Computed values

formula & system & theory & remark & result \\
\hline
diffusion of the O vacancy along the Σ13 (510)[001] symmetric tilt grain boundary in rock-salt MgO & charge 0 & HSE & not checked against measurements; not relaxed in its magnetic state & migration barrier (along [001]) 3.30 eV; migration barrier (along [1-50]) 3.76 eV; migration barrier in the easiest direction minus the bulk's -1.45 eV; migration barrier in the easiest direction minus the bulk's, plus the segregation energy -2.10 eV \\
W atom adsorbed on the (310) surface of bcc W & ideal cut & RPBE & the same calculation in r2SCAN missed its lab check & migration barrier (along [001]) 1.90 eV; activation energy of diffusion, formation plus migration (along [001]) 2.15 eV; migration barrier (across [001]) 2.75 eV; activation energy of diffusion, formation plus migration (across [001]) 3.00 eV \\
diffusion of the Ti self-interstitial in bulk C54 TiSi2 & - & r²SCAN & this method missed its lab check; a path might leave an antisite behind & migration barrier 1.08 eV \\
hexagonal GaN & Ru hopping between interstitial positions, path: the lowest for long-range travel within one plane, charge +2 & GGA-PBEsol & a change of spin could lower the barrier; not checked against measurements & migration barrier 2.37 eV; migration volume (positive if pressure raises the barrier) 7.4 Å³; slope of the migration barrier with tensile biaxial strain in the (001) plane 15 meV/%; slope of the migration barrier with tensile strain under uniaxial stress along [100] (minimum over orientations) -15 meV/%; slope of the migration barrier with tensile strain under uniaxial stress along [100] (maximum over orientations) 44 meV/% \\